First-principles data

bare W(110), C atom (in CF; bonded to F, and to 4 W of the surface) of reacted CF2 (split into CF (on W) and F (on W)), coverage 0.88 per nm²
functional: RPBE ΔSCF on r2SCAN+rVV10 geometries
remark: its lab check passed, but had no case like this; other products may be lower
core-level C 1s binding energy (from the Fermi level, calibrated to one measured line): 284.59 eV

(10-10)-oriented β-Si<sub>3</sub>N<sub>4</sub> with surface concentrations of 4.5 × 10¹⁴ NH<sub>2</sub>/cm² and 4.5 × 10¹⁴ NH/cm², C atom (bonded to 2 H, C and Zn; one of 2 alike) of intact adsorbed ZnEt2, at a coverage of 0.76/nm²
functional: r2SCAN ΔSCF on r2SCAN+rVV10 geometries
remark: its lab check passed, but had no case like this
core-level C 1s binding energy (from the vacuum level of the adsorbate-free surface, calibrated to one measured line): 287.65 eV

half-monolayer (2×1) phase of O in triply coordinated sites on Mo(110), C atom (in C4H9O; bonded to 3 H and C; one of 3 alike) of reacted Hf(OtBu)4 (split into C12H27HfO3 (on O) and C4H9O (on Mo)), at a coverage of 0.55/nm²
functional: RPBE ΔSCF on r2SCAN+rVV10 geometries
remark: its lab check passed, but had no case like this; other products may be lower
core-level C 1s binding energy (from the Fermi level, calibrated to one measured line): 284.34 eV

clean GaN(10-10) slab, C atom (bonded to 2 H and C, and to N of the surface) of intact adsorbed C2H4, at a coverage of 1.01/nm²
functional: PBEsol ΔSCF on r2SCAN+rVV10 geometries
remark: its lab check passed, but had no case like this
core-level C 1s binding energy (from the vacuum level of the adsorbate-free surface, calibrated to one measured line): 290.31 eV

(101) surface of α-cristobalite SiO<sub>2</sub> with a single-silanol density of 4.9 nm⁻², C atom (in C5H14OSbSeSi; bonded to 2 H, O and C) of the adsorbed product of the step O-Sb(OEt)2* + Se(SiMe3)2 → O-Sb(OEt)(Se(SiMe3))* + SiMe3(OEt) (earlier: Sb(OEt)3 binds at O-H and loses OEt as EtOH), at a coverage of 0.61/nm²
functional: r2SCAN ΔSCF on r2SCAN+rVV10 geometries
remark: its lab check passed, but had no case like this; the product may have lower forms; less sure, as electrons probably drifted into a level that the hole pulls down
core-level C 1s binding energy (from the vacuum level of the adsorbate-free surface, calibrated to one measured line): 291.92 eV

bare Ta(110), C atom (in C14H17Ru; bonded to 2 H and 2 C; one of 2 alike) of reacted Ru(EtCp)2 (split into C14H17Ru (on Ta) and H (on Ta)), coverage 0.81 per nm²
functional: r2SCAN ΔSCF on r2SCAN+rVV10 geometries
remark: its lab check passed, but had no case like this; other products may be lower; a charge-transfer final state, so the main line may lie higher
core-level C 1s binding energy (from the Fermi level, calibrated to one measured line): 285.26 eV

(100) surface of Si<sub>0.5</sub>Ge<sub>0.5</sub> with each dimer capped by OH at silicon and H at germanium, the groups alternating sides along the row, C atom (in C2H4; bonded to 2 H and C, and to Ge of the surface) of reacted C2H4 (inserted into a surface Ge-Si bond), at a coverage of 0.82/nm²
functional: PBEsol ΔSCF on r2SCAN+rVV10 geometries
remark: one random arrangement of the alloy; other products may be lower
core-level C 1s binding energy (from the vacuum level of the adsorbate-free surface, calibrated to one measured line): 288.60 eV

(-111)-oriented monoclinic HfO<sub>2</sub> after surface hydroxylation (2.3 × 10¹⁴ terminal and 2.3 × 10¹⁴ bridging OH groups/cm²), C atom (bonded to 3 H and Al) of intact adsorbed AlHMe2, at a coverage of 0.76/nm²
functional: r2SCAN ΔSCF on r2SCAN+rVV10 geometries
remark: its lab check passed, but had no case like this; a bond of the surface opens
core-level C 1s binding energy (from the vacuum level of the adsorbate-free surface, calibrated to one measured line): 287.74 eV

bare m-ZrO<sub>2</sub>(-111) surface, C atom (bonded to 3 H and Ga; one of 2 alike) of intact adsorbed GaMe3, at a coverage of 0.75/nm²
functional: r2SCAN ΔSCF on r2SCAN+rVV10 geometries
remark: its lab check passed, but had no case like this
core-level C 1s binding energy (from the vacuum level of the adsorbate-free surface, calibrated to one measured line): 288.53 eV

chlorinated α-Al2O3(0001), with 5.1 terminal Cl and 5.1 bridging OH per nm², C atom (in C4H13N2Si; bonded to 3 H and N; C-N 1.45 Å; one of 2 alike) of the adsorbed product of the step O-H* + SiH(NMe2)3 → O-SiH(NMe2)2* + HNMe2, coverage 0.73 per nm²
functional: PBEsol ΔSCF on r2SCAN+rVV10 geometries
remark: its lab check passed, but had no case like this; the product may have lower forms
core-level C 1s binding energy (from the vacuum level of the adsorbate-free surface, calibrated to one measured line): 291.94 eV

bare anatase TiO2(101), C atom (bonded to O, and to Ti of the surface) of intact adsorbed CO, coverage 0.86 per nm²
functional: HSE06 ΔSCF on r2SCAN+rVV10 geometries
remark: less sure, as electrons probably drifted into a level that the hole pulls down
core-level C 1s binding energy (from the vacuum level of the adsorbate-free surface, calibrated to one measured line): 295.01 eV

adsorbate-free Cu (111) facet, C atom (bonded to 3 H and C; one of 12 alike) of intact adsorbed Hf(OtBu)4, at a coverage of 0.67/nm²
functional: r2SCAN ΔSCF on r2SCAN+rVV10 geometries
remark: its lab check passed, but had no case like this; a charge-transfer final state, so the main line may lie higher
core-level C 1s binding energy (from the Fermi level, calibrated to one measured line): 284.75 eV

adsorbate-free Ir (111) facet, C atom (in C5H7O2; bonded to H and 2 C, and to Ir of the surface) of the adsorbed product of the step Cu(acac)2 → Cu(acac)* + acac*, at a coverage of 0.98/nm²
functional: r2SCAN ΔSCF on r2SCAN+rVV10 geometries
remark: its lab check passed, but had no case like this; the product may have lower forms
core-level C 1s binding energy (from the Fermi level, calibrated to one measured line): 284.20 eV

hydroxylated wurtzite ZnO(0001), with 5.6 bridging OH per nm², C atom (in C2H5; bonded to 3 H and C) of reacted AlEt3 (split into C4H10Al (on O) and C2H5 (on Zn)), coverage 0.92 per nm²
functional: HSE06 ΔSCF on r2SCAN+rVV10 geometries
remark: its lab check passed, but had no case like this; the slab has an unscreened polarization field; the slab's own field lowers the top's lines by roughly 0.2 eV against the substrate's; other products may be lower
core-level C 1s binding energy (from the vacuum level of the adsorbate-free surface, calibrated to one measured line): 287.59 eV

bare Pt(111), C atom (in CO; bonded to O, and to 3 Pt of the surface; one of 2 alike) of the adsorbed product of the step Co(C5H5)(CO)* → Co(C5H5)* + CO* (earlier: CoCp(CO)2 dissociates at its bond to CO), coverage 0.94 per nm²
functional: PBEsol ΔSCF on r2SCAN+rVV10 geometries
remark: its lab check passed, but had no case like this; the program warned about the relaxation's electronic state; the product may have lower forms
core-level C 1s binding energy (from the Fermi level, calibrated to one measured line): 285.90 eV

Si(100)-(2×1):H with H–Si–Si–H dimers, C atom (in C5H5; bonded to H and 2 C; one of 4 alike) of the adsorbed product of the step Si-H* + CoCp2 → Si-C5H5* + CoH(C5H5), at a coverage of 0.85/nm²
functional: r2SCAN ΔSCF on r2SCAN+rVV10 geometries
remark: the product may have lower forms
core-level C 1s binding energy (from the vacuum level of the adsorbate-free surface, calibrated to one measured line): 288.75 eV